First-principles data

Compound	Case	Theory	Remark	Result
amorphous InGaZnO_x (In/Ga/Zn molar ratio 3/2/1)	Zn atom (bonded to 4 O at 1.90 to 2.07 Å), pristine, quenched model 1	r²SCAN with semicore states	such values missed their lab check; a learned potential made the glass	⁶⁷Zn quadrupole coupling constant (C_Q) 19.9 MHz
Y-doped wurtzite Al₀.₇₅Sc₀.₂₅N with Y on 12.5% of cation sites	cell and ions relaxed to zero stress, one Al₃₀Sc₁₂Y₆N₄₈ SQS cell, single ferroelectric domain	LDA	the same calculation in r2SCAN+rVV10 missed its lab check	d33 31.9 pm/V; d31 -11.9 pm/V; d15 -3.2 pm/V; effective d33,f of a film clamped by its substrate, along c 15.14 pm/V
amorphous InGaZnO_x (In/Ga/Zn molar ratio 1/3/6)	O atom (bonded to 2 Ga and 1 Zn; 2.82 Å from the defect) at an O vacancy holding one H (charge -1; as H on metal; the missing O was bonded to 1 Ga and 3 Zn; nearest metals Ga at 1.7 Å, Zn at 2.0 Å, Zn at 2.7 Å, Zn at 3.1 Å and Zn at 3.2 Å)	r2SCAN	such values missed their lab check; a learned potential made the glass; it may ionize in a larger cell; metals trap two of the electrons, and in HSE06 such forms are almost never as stable as charge +1	nuclear quadrupole coupling constant C_Q of ¹⁷O 5.77 MHz; EFG tensor asymmetry 0.47
free pair of neutral magnesium and tantalum atoms	lowest electronic state found, interaction energy divided by the bare nuclear Coulomb repulsion	scalar-relativistic r²SCAN	not checked against measurements	screening function at r = 0.25 Å 0.165; screening function at r = 0.3 Å 0.126; screening function at r = 0.35 Å 0.0976; screening function at r = 0.4 Å 0.0774; screening function at r = 0.45 Å 0.0622; screening function at r = 0.5 Å 0.0502